DFT results

formula  case  method  remark  shortest distance from the molecule's H to the surface's Si [angstrom]  h(Mo) of the precursor above the uppermost heavy atom of the unperturbed layer [angstrom]  total Bader charge of the adsorbed molecule [e]
non-crystalline SiO₂ with 4.1 surface OH groups per square nanometer  tetrakis(dimethylamido)molybdenum adsorbed on a full inhibitor layer of (dimethylamino)trimethylsilane (bound by SiMe3(NMe2) + H* → SiC3H9* + C2H7N; 2.8 per nm²), less one molecule per cell,, 1.45 nm² cell  r²SCAN+rVV10  one patch of a glass that a learned potential made; the slab has a lower form  3.06  1.2  0.02